{"formula": "Zr5C2N3", "sg": "R-3m", "case": "-0.75% biaxial strain in the (0001) plane", "xc": "PET-MAD-S 1.6 (machine-learned potential)", "E(ε) − E(0) [meV/atom]": 1.961, "mean in-plane normal stress in the tension-positive convention [GPa]": -3.352}